Calculated properties

SiC in P6$_3$mc, slip by 1/3[1$\bar{1}$00] on the (0001) plane, 6H polytype, glide set, n = 10×10²⁰ cm⁻³ (free electrons) by PBEsol on r2SCAN geometries (remark: not checked against measurements) => unstable stacking energy, atoms relaxed only perpendicular to the fault plane 2925 mJ/m², generalized stacking fault energy (GSFE) at the end of the slip path, relaxed only normal to the fault plane -22.0 mJ/m²